Compound, Space group, Case, Functional, Remark, Result
MoNaRb2F6 (111), Fm-3m, "terminated by half a plane of Na, with RbF3 beneath, from the bulk band edges", r²SCAN+U, -, conduction band minimum below the vacuum level -0.74 eV
GeS2, P42/nmc, "neutral vacant S site (Va_S), S-rich", r²SCAN+rVV10, -, unrelaxed formation energy E_f 2.13 eV; change in total magnetic moment 0.0 μ_B
MoLiRbO4, Cc, "vacant O site (Va_O), site 4a: 0.12 0.06 0.78", r²SCAN with HSE06 band edges, -, charge-state transition level (2+/0) referenced to the VBM 3.15 eV; charge-state transition level (2+/0) under the CBM 2.98 eV; charge-state transition level (0/-) referenced to the VBM 5.89 eV; charge-state transition level (0/-) under the CBM 0.24 eV
PtBa2, R-3m, "neutral vacant Ba site (Va_Ba), Ba-rich", r²SCAN+rVV10, -, defect formation energy 2.56 eV
LiTbO2, Pnma, "(100) surface, ending in O over Tb", r2SCAN meta-GGA, -, γ_surf 1.42 J/m2
alpha-GaN, -, Mn–Li complex (Mn_Ga–Li_Ga), r2SCAN meta-GGA, -, binding energy of the complex for (Li_Ga-Mn_Ga)⁺ formed from Li_Ga⁰ + Mn_Ga⁺ (positive = bound) 1.47 eV; binding energy of the complex for (Li_Ga-Mn_Ga)⁰ formed from Li_Ga⁻ + Mn_Ga⁺ (positive = bound) 1.75 eV; binding energy of the complex for (Li_Ga-Mn_Ga)⁻ formed from Li_Ga⁻ + Mn_Ga⁰ (positive = bound) 1.36 eV; binding energy of the complex for (Li_Ga-Mn_Ga)²⁻ formed from Li_Ga²⁻ + Mn_Ga⁰ (positive = bound) 0.35 eV; binding energy of the complex for (Li_Ga-Mn_Ga)³⁻ formed from Li_Ga²⁻ + Mn_Ga⁻ (positive = bound) -0.92 eV
CoBr2 (0001), P-3m1, "Br-terminated, with Co beneath", r²SCAN+U+rVV10, -, magnetization integrated within the sphere around each topmost Co atom 2.67 μ_B
TlSe-type In0.5Ga0.5Te (110), I4/mcm, "terminated by half a plane of In, with Te beneath", r²SCAN+rVV10, -, "surface relaxation Δz of the outer In atoms (relative to the slab center, outward positive) -0.40 Å"
Cu6TlS4 (103), I4/mmm, "terminated by half a plane of Tl, with Cu beneath", r2SCAN meta-GGA, -, direction-averaged surface stress (tensile positive) -0.2 N/m
K3BAs2, C2/c, interstitial H atom (H_i), r²SCAN+rVV10 with HSE06 band edges, -, "E_ZPL (electron capture, initial charge 0) 1.23 eV; dFC (electron capture, initial charge state 0) 0.57 eV; ⟨ħω⟩ (e⁻ capture, initial q = 0) 29 meV; lower-bound Huang-Rhys factor for capture of an electron by the defect with charge 0 19.8; classical nonradiative multiphonon (NMP) barrier for electron capture in charge state 0 0.19 eV; emission peak energy for radiative electron capture in charge state 0 0.66 eV"
PmPr2Cs3S6, C2/m, "F replacing S (F_S), Wyckoff 4i, x = 0.23, y = 0, z = 0.69, growth conditions giving the defect its lowest formation energy", r²SCAN+rVV10 with HSE06 band edges, -, defect formation energy at mid-gap -0.52 eV
Sc4Ba3O9, R-3m, -, r2SCAN meta-GGA, -, formation enthalpy -3.52 eV atom⁻¹
filled skutterudite Ru4CeP12 (211), -, "P-terminated, with P, P, P and Ru2P2 beneath, from the bulk band edges", r2SCAN meta-GGA, -, ionization potential (IP) 5.45 eV
SrB4S7 (010), Pmn21, "terminated by 2 S, with SrB2S beneath, from the bulk band edges", HSE06 hybrid DFT, -, ionization potential (IP) 6.26 eV
double perovskite MoMgSr2O6, I4/m, "vacant Mo site (Va_Mo), optimal growth conditions for forming the defect", r²SCAN with HSE06 band edges, further charges may be stable, defect formation energy at mid-gap 6.64 eV
Al3Tb2Si2 (001), C2/m, "Si-terminated, with Tb beneath", r2SCAN meta-GGA, -, direction-averaged surface stress (tensile positive) 2.3 N/m